Computed values

bare (110) face of tungsten, H2O adsorbed on a full inhibitor layer of butylamine (bound by BuNH2 → C4H10N* + ½ H2; 6.1 per nm²), 1.48 nm² supercell
functional: r²SCAN+rVV10
closest-contact distance r_min from adsorbate H to surface H: 2.17 angstrom
Bader charge of the adsorbate: 0.00 e

O-terminated TiN(111) (a complete O layer on the sites of the next N layer, H on a third of the O) carrying the product of O-H* + WF6 → O-WF5* + HF, H2 adsorbed, 0.93 nm² supercell
functional: r²SCAN+rVV10
closest-contact distance r_min from adsorbate H to surface H: 2.12 angstrom
Bader charge of the adsorbate: 0.01 e